a-In–Ga–Zn–O with cation ratio In:Ga:Zn = 2:3:1, O atom (bonded to 2 In, 1 Ga and 1 Zn; 2.90 Å from the defect) at an O vacancy holding one H (charge +1; as H on metal; the missing O was bonded to 2 In and 2 Ga; nearest metals In at 2.1 Å, Ga at 2.2 Å, Ga at 2.4 Å, In at 2.5 Å and Zn at 2.9 Å)
functional: LAK on r2SCAN geometries
remark: such values missed their lab check; a learned potential made the glass
¹⁷O quadrupole coupling constant (C_Q): 5.52 MHz

gaseous WSCl2, name: dichlorosulfidotungsten
functional: binary-encounter-Bethe (BEB) theory on G0W0 levels//ωB97X-D3(BJ)
remark: not checked against measurements; a ground state's spin is unsure
kiz (Maxwellian, Te = 2 eV): 4.9e-16 m³/s
kiz (Maxwellian, Te = 3 eV): 4e-15 m³/s
kiz (Maxwellian, Te = 5 eV): 2.5e-14 m³/s
kiz (Maxwellian, Te = 10 eV): 1.2e-13 m³/s

a-In–Ga–Zn–O with cation ratio In:Ga:Zn = 3:2:1, O atom (bonded to 3 In and 1 Zn; 2.90 Å from the defect) at an O vacancy holding one H (charge -1; as H on metal; the missing O was bonded to 2 In and 1 Ga; nearest metals Ga at 1.9 Å, In at 2.3 Å, In at 2.3 Å, In at 3.3 Å and In at 3.5 Å)
functional: DFT (r2SCAN)
remark: such values missed their lab check; a learned potential made the glass; it may ionize in a larger cell; metals trap two of the electrons, and in HSE06 such forms are almost never as stable as charge +1
¹⁷O quadrupole coupling constant (C_Q): -3.42 MHz
EFG asymmetry parameter η: 0.85

4H-SiC, Sc_{Si}-Si_{C}, energetically preferred configuration in each charge state
functional: DD-r2SCAN
remark: not checked against measurements
P_min (q = +3, EF at VBM), lowest principal value of the elastic dipole tensor Pij (P > 0 for expansion): 3.7 eV
intermediate principal double-force moment of the defect (elastic dipole, positive = expansive), charge +3, Fermi level at the top of the valence band: 18.9 eV
largest elastic dipole eigenvalue at charge +3, Fermi energy at the valence-band maximum (positive if the lattice expands): 25.0 eV

film of Hf0.5Zr0.5O2 on SiO2-covered Si(001), O atom (bonded to 2 Si at 1.63 to 1.65 Å with an angle of 166°; 4.7 Å from the defect's centre; 2.6 Å into the amorphous SiO2 from the Si/SiO2 interface at the channel's lower face) at an O vacancy (charge 0; 0.9 Å into the amorphous Hf0.5Zr0.5O2 from the SiO2/Hf0.5Zr0.5O2 interface nearest the channel's lower face) in a stack
functional: hybrid DFT (HSE06)
remark: one small model of the interface
ground-state IAO charge of O: -0.92 e

Si-I, Au_{Si}-Na_{i}, charge +1, spin 1/2, about Cs symmetry, nucleus: Si with 4 Si at 2.35 to 2.36 Å, 3.77 Å from the atom with the most spin, mean of 2 alike
functional: PBEsol on HSE06 geometries
remark: the ground state is unsure
spin density integrated over the atom's Voronoi cell: 0.030 electrons

vacancy on an O site near the interface of SiO2 with polar-face 4H-SiC (structure model 3), 3.8 Å into the amorphous SiO2 from interface 1, the Si face, (0001), of 4H-SiC against SiO2, at a site bonded to 2 Si, Fermi level at the VBM of 4H-SiC, against O2 molecules
functional: HISS
remark: one site in one model; includes a wider rearrangement of the stack; the carrier is trapped on other atoms nearby; its rebonding leaves an atom further out short of a bond; not checked against measurements
E^f (q = +1): 5.01 eV

a-InZnO (In:Zn = 1:1), In atom (with a share of the trapped electrons; neighbours O at 2.08, 2.12, 2.47 and 2.56 Å; nearest metal Zn at 2.54 Å; 1.86 Å from the defect) at an O vacancy holding one H (charge -1; as H on metal; the missing O was bonded to 1 In and 2 Zn; nearest metals Zn at 1.7 Å, In at 1.9 Å, Zn at 2.0 Å, Zn at 3.1 Å and Zn at 3.4 Å)
functional: HSE06 on r2SCAN geometries
remark: such values missed their lab check, which had only other elements; a learned potential made the glass; it may ionize in a larger cell; metals trap two of the electrons, and in HSE06 such forms are almost never as stable as charge +1
¹¹⁵In NQCC (C_Q): -475 MHz
EFG asymmetry parameter η: 0.75

oxygen interstitial close to the amorphous HfO2/amorphous Al2O3 interface, site 3.2 Å deep on the a-HfO2 side of interface 2, coordination 1 Al + 1 Hf + 1 O for q = +2, 1 Al + 2 Hf for q = -2
functional: hybrid DFT (HSE06)
remark: one site in one model; a metastable level; this method missed its lab check; includes rebonding
ΔQ = (Σ mi ΔR_i²)^½ between charge states 0 and -1: 22.7 amu^½ Å

β-Si3N4(0001) with 6.0 NH2 and 6.0 NH per nm², then modified (NH2 replaced by Br: 0.7 per nm²), recoil ejection of SiBr from the surface, 64.16 eV recoil of SiBr as a whole along the outward surface normal, 3 Si-N bonds to the surface, Si 2.30 Å below the highest atom, 1.50 nm² cell, 0 K, single trajectory, departing fragment = kicked atoms plus any ligands still attached, minus any atoms that broke away
functional: r2SCAN molecular dynamics
magnetic moment within the departing fragment's atomic spheres at 5.05 fs: 0.00 μ_B
magnetic moment within the departing fragment's atomic spheres at 10.12 fs: 0.00 μ_B
magnetic moment within the departing fragment's atomic spheres at 15.23 fs: 0.39 μ_B
magnetic moment within the departing fragment's atomic spheres at 20.34 fs: 0.13 μ_B
magnetic moment within the departing fragment's atomic spheres at 25.47 fs: 0.00 μ_B
magnetic moment within the departing fragment's atomic spheres at 30.62 fs: 0.02 μ_B

aqueous conversion of [Mo(C2H4NO2)(H2O)4]²⁺ (octahedral, quartet, ligand bound by 1 amine N and 1 carboxyl O) to [Mo(C2H5NO2)(OH)(H2O)4]²⁺ (octahedral, quartet, ligand bound by 1 carboxyl O, protonated at amine N), balanced by liquid water; ligand, in any protonation state: glycinate
functional: LC-ωPBE-D3(BJ)/SMD//B3LYP-D4 with no outer waters
remark: not checked against measurements
ΔG° at 25 °C: 21.0 kJ/mol

Ge(111), with one H on each top Ge atom, etch step (*Ge)SiHCl2 + HCl(g) → *GeH + SiHCl3(g) (HCl breaking the last Si-Ge back bond), 1.25 nm² cell
functional: RPBE//r2SCAN+rVV10
remark: r2SCAN+rVV10 missed its lab check on barriers
barrier height ΔE‡ above the adsorbed pre-reaction complex: 1.63 eV
ETS (relative to separated reactants): 1.69 eV
reverse barrier height measured from the adsorbed product state: 2.29 eV
overall activation energy (maximum energy rise from any state to any later state, desorption included): 1.69 eV

Mo(110) with no preadsorbed species, loss peak (mostly the symmetric N-H stretch of NH2 bonded to two Mo) in the infrared difference spectrum (after less before, reacting groups only, field normal to the surface, 20 cm-1 line width) of the step NH2* → NH* + H* (earlier: NH2 is adsorbed alone), simulation cell of 1.1 nm²
functional: r2SCAN+rVV10
remark: not checked against measurements; the product may have lower forms
lost infrared intensity, normalised to one cell and quoted for a single line of matching height: 1.7 km/mol

orthorhombic SrBi2Ta2O9 in Cmc21, F_{i}
functional: DFT (r2SCAN)
nearest-neighbour F–Ta distance, charge state -1: 2.11 Å

α-Al2O3, C_{i}, q = -2, n_def = 1 × 10²⁰ cm⁻³, no scattering by free carriers
functional: r2SCAN + T-matrix and Boltzmann transport
remark: this method missed its lab check on dopants that give free carriers; the defect's scattering is probably a little low
phonon thermal conductivity normal to the c-axis at 300 K: 27.3 W m-1 K-1
κph(300 K) along c: 28.2 W m-1 K-1

ML NbOCl2 (structure type: NbOI2), -2% uniaxial strain along the metal-oxygen chain axis, other axis clamped, relaxed from a polar start
functional: DFT (r2SCAN)
remark: the same calculation in r2SCAN+rVV10 missed its lab check
polar displacement of the metals along the metal-oxygen chain axis: 0.043 Å